Calculated properties

* Ta (elemental tantalum) (#227): spline MEAM (force field) energy relative to the Cccm structure 145.4 meV/atom